Simulation summary

Calculations on C8H6I4 (space group P-1) with SCAN yield a harmonic average of the effective mass of holes over crystal directions of 1.220 m_0. Calculations on MgCdSeTe (space group P3m1, trigonal) with PBE0 yield a calculated direct band gap of 2.417 eV.